DFT results

fluorinated α-Al2O3(0001), with 15.3 F per nm², reaction Al(OCH3)2* + F* → Al vacancy + AlF(OCH3)2(g) at a top Al atom (originally bonded to 3 O and 3 F), 1.37 nm² cell | rev-vdW-DF2//r2SCAN+rVV10 (remark: not checked against measurements; a state may be metastable) | desorption energy of the etching product 4.57 eV
chlorinated monoclinic HfO2(-111), with 9.2 Cl per nm², reaction Hf(dmae)2* + 2 Cl* → Hf vacancy + HfCl2(dmae)2(g) (dmae = 2-dimethylaminoethoxide) at a top Hf atom (originally bonded to 4 O and 3 Cl), 1.31 nm² cell | RPBE//r2SCAN+rVV10 (remark: not checked against measurements; includes the strain of a crowded layer; may include a rearrangement of the surface) | desorption energy of the etching product -0.30 eV
α-AlF3(01-12) + 1 AlF3, reaction Al(SCH3)3* → Al(SCH3)3(g) at the added Al atom (originally bonded to 5 F), 1.92 nm² surface cell | ωB97M-V//r2SCAN+rVV10 (remark: not checked against measurements) | desorption energy of the etching product 3.65 eV
HfF4(100) plus one HfF4 unit, reaction Hf(PMe3)2* + 4 F* → HfF4(PMe3)2(g) at the added Hf atom (originally bonded to 6 F), 1.52 nm² surface cell | r2SCAN+rVV10 (remark: not checked against measurements; a state may be metastable) | desorption energy of the etching product 3.13 eV